First-principles data

Within r2SCAN+D3(BJ), a neutral Ti-on-Hf antisite in Hf2TiSe6 (C2/m) (27-atom cell, from the pure elements) is found to have an E_f of 0.84 eV.